Computed values

LaNi2SnN in Cmcm by r2SCAN meta-GGA -> atomic volume 16.4 Å³/atom